Simulation summary

- CdTa2O6 (C2/m): r2SCAN (remark: doubtful) conduction-band effective mass 1.51 m₀
- CuAl (Cmme): r2SCAN+SOC (remark: doubtful) density of electronic states g(E) within roughly 0.2 eV on either side of the Fermi level 0.234 states/eV per atom
- InGa3N4 (R3m), shear strain of +1.5% between the [1-100] and [11-20] directions: SevenNet-0 (machine-learned potential) lowest Γ-point phonon frequency excluding acoustic modes (imaginary reported as negative) 76.45 cm-1
- Ca2La4Pb2ON (I4/mmm): PBEsol average volume per atom 24.7 Å^3/atom
- MgZn4S5 (I-4): LDA Debye temperature from elastic wave velocities 343.6 K
- Co4AgRuAl4 (P2/m): HSE06 calculated E_gap 0.00 eV
- PbSnS2 (Amm2): rVV10 lowest Γ-point phonon frequency excluding acoustic modes (imaginary reported as negative) -78.95 cm-1
- SrHfO3 (Cmcm), under biaxial strain of +3% in the (001) plane, other dimensions fixed: r2SCAN lowest Γ-point phonon frequency excluding acoustic modes (imaginary reported as negative) 29.21 cm-1, average ε∞ 4.000, long-wavelength refractive index n∞ averaged over polarisation directions 2.000
- HfPt2Se5Te (P3m1): vdW-DF3-opt2 E_form -0.66 eV/atom
- Ca2Au2AsP (P3m1): SG4 average volume per atom 21.0 Å^3/atom
- Ti3ZnC (P63/mmc): PBEsol intrinsic resistivity at 300 K 65.6 uOhm cm
- Ti6Cd2Cu (Fmmm): HSE06 density of electronic states g(E) within roughly 0.4 eV on either side of the Fermi level 0.434 states/eV per atom, Γ-point frequency of the computational cell's topmost phonon branch 310.9 cm-1
- HfZrGe2 (R-3m), on the lattice of HfTiGe2: PBEsol density of electronic states g(E) within roughly 0.2 eV on either side of the Fermi level 0.224 states/eV per atom, average Fermi velocity 4.879 10⁵ m/s, isotropically averaged Drude plasma energy 2.864 eV, Drude ħω_p (ab-plane component) 2.696 eV, bare c-axis plasma frequency ωp,c 3.172 eV, orientation-averaged ρλ product 33.02 10⁻¹⁶ Ω m²
- CaO2 (Pna21), -2% (001) biaxial strain: HSE06+BSE binding energy Eb of the lowest-energy direct exciton 2.531 eV, photon energy of the first optically allowed exciton resonance 5.122 eV, refractive index n at 589 nm with electron-hole interaction 1.873; vs experiment: unstrained CaO2 (tetragonal, I4/mmm): refractive index 1.895 (at 589 nm)
- In3Al2P2As3 (R3m), in the In3Ga2P2As3 lattice: r2SCAN (remark: without LO-TO splitting) maximum zone-center phonon frequency (no LO-TO splitting) 433 cm-1
- Ru5Ni (P-6m2), uniaxially strained by +3.6% along [1-100], zero transverse strain: r2SCAN (remark: without LO-TO splitting) maximum zone-center phonon frequency (no LO-TO splitting) 254 cm-1
- PtAu2 (C2/m), ε_[100] = +2.4%, uniaxial: r2SCAN+SOC (remark: doubtful) strain energy per atom 1.770 meV atom⁻¹
- Sr2SCl2 (P-3m1): rev-vdW-DF2 K0 26 GPa
- GeSi5 (I-4m2), ε_[110] = -3%, uniaxial: Tersoff (force field) strain energy per atom 5.527 meV atom⁻¹, tension-positive uniaxial stress -2.809 GPa
- In2Al2P3Sb (Pmm2): EV93 (remark: doubtful) orientationally averaged effective hole mass (harmonic average) 0.364 m₀
- Cs3RbNa4Se2Te2 (I4mm): r2SCAN E_form -1.27 eV/atom
- In3GaAlN5 (R3m): PBEsol calculated minimum direct band gap 0.207 eV
- LaLuCu2O2S2 (P4mm): PBEsol lowest Γ-point phonon frequency excluding acoustic modes (imaginary reported as negative) 50.51 cm-1, average ε∞ 7.804, long-wavelength refractive index n∞ averaged over polarisation directions 2.794
- AgInCl4 (I-4), at p = 1.5 GPa: r2SCAN (remark: without LO-TO splitting) maximum zone-center phonon frequency (no LO-TO splitting) 319 cm-1
- PtCuAl2 (I4/mmm): vdW-DF2 average volume per atom 14.9 Å^3/atom
- Hf2ZrS6 (Cm), uniaxially strained by +2% along [100], zero transverse strain: HSE06 calculated E_gap 1.83 eV
- ScGe2SbSeS4 (Cm): LDA E_form -0.75 eV/atom
- MgLa2FeSe6 (R-3): HSE06 calculated E_gap 0.00 eV
- Ca2AuO2Br (R-3m): HSE06 calculated minimum direct band gap 4.107 eV, orientationally averaged effective hole mass (harmonic average) 0.855 m₀
- V2Cu (P21/m): PBEsol lowest Γ-point phonon frequency excluding acoustic modes (imaginary reported as negative) 98.77 cm-1
- ZnAgRhH6 (F-43m): PBEsol orientationally averaged effective hole mass (harmonic average) 0.679 m₀
- MgCd2Te3 (Pm): HSE06 calculated E_gap 2.02 eV